Computed values

rev-vdW-DF2//PBE0-D3(BJ) gives the gas-phase reaction Al(CH3CH(CH2)CH3)Cl2 → Al(CH3CHCH2)Cl2 + CH3 (remark: not checked against measurements) a ΔH_rxn at 298 K of 313.6 kJ mol⁻¹.
DFT-LDA predicts that Pca2₁ HfO2 with 6.25% Ce on the cation sites (zero pressure, one Hf30Ce2O64 SQS) (remark: not checked against measurements) has a computed band gap (counting any defect levels) of 2.2 eV.
PBEsol + Kubo-Greenwood gives B atoms dispersed at random in the lattice interstices of Rh in Fm-3m (mean over directions with stationary atoms, 2.9 defects for every 100 sites of the host lattice) (remark: not checked against measurements) a ρ_res of 4.8 μΩ-cm and a residual resistivity per unit defect concentration of 1.7 μΩ cm per % of sites.
TASK on r2SCAN geometries gives Si3Ge (P-4m2) with In on 6.25% of the Ge sites (7.5×10²⁰ cm⁻³) (ordered alloy, periodic array of neutral dopants, at the undoped r2SCAN lattice, no spin-orbit coupling) (remark: the same calculation in HSE06 missed its lab check) a computed hole-induced band gap change in the pristine host (jellium model, equal carrier density) of 0.017 eV, a Drude effective mass of the pure host with as many valence-band holes on a homogeneous negative background of 0.316 m₀ and an unscreened intraband plasma energy ħω_p of the undoped host cell charged with an equal number of holes in jellium of 1.81 eV.
transition-state theory on optB88-vdW//r2SCAN+rVV10 predicts that the reaction O-H* + AlMe3 → O-AlMe2* + CH4 (AlMe3 = trimethylaluminium) at a full inhibitor layer of bis(dimethylamino)dimethylsilane (bound by SiMe2(NMe2)2 + H* → SiC4H12N* + C2H7N; 1.8 per nm²) on amorphous Al2O3 surface with an OH density of 7.2 nm⁻² (1.11 nm² slab cell, gas phase at 10 Pa) (remark: not checked against measurements; one patch of a glass that a learned potential made; the slab has a lower form; with estimated vibrations) has an Arrhenius Ea of the reaction from the adsorbed state at 250 °C of 1.09 eV, a log10 of the first-order rate constant for reaction of the adsorbed species, in s⁻¹, at 250 °C of 2.6, a log10 of the reverse rate constant in s⁻¹ at 250 °C of -8.3, a −kB d ln k_des/d(1/T) of the gaseous product at 250 °C of 0.17 eV, a base-10 logarithm of the product desorption rate constant in s⁻¹ at 250 °C of 11.5 and a log10 of the reactive sticking coefficient at 250 °C of -1.3.
PBE0-D3(BJ)//ωB97X-D3(BJ) predicts that the gas-phase ion-pair formation e⁻ + SnCl3(NHtBu) → SnCl3⁻ + NHtBu⁺ (rearranged) + e⁻ (remark: not checked against measurements) has a minimum energy thermochemically required for the reaction at 0 K of 3.69 eV.
r2SCAN+rVV10 gives single-atom Sr on a suspended graphene monolayer with a 21.8° misorientation tilt grain boundary built from pentagons and heptagons (adsorption site, 96-atom periodic sheet) a vacuum level on the atom's side minus Fermi level of 3.00 eV.
r2SCAN+rVV10 predicts that the reaction [C6H5N]H* + Hf(NMe2)4 → [C6H5N]Hf(NMe2)3* + HNMe2 (Hf(NMe2)4 = tetrakis(dimethylamido)hafnium) at a full inhibitor layer of aniline (bound by aniline + OH* → C6H6N* + H2O; 2.3 per nm²), less one molecule per cell, on hydroxylated m-ZrO2(-111), bridging OH coverage 4.5 nm⁻² (1.33 nm² supercell) has a min of the two reacting H-N distances at the TS of 1.22 angstrom, a longer reacting H–N bond distance at the saddle point of 1.44 angstrom, a min of the two reacting Hf-N distances at the TS of 2.26 angstrom and a longer reacting Hf–N bond distance at the saddle point of 2.27 angstrom.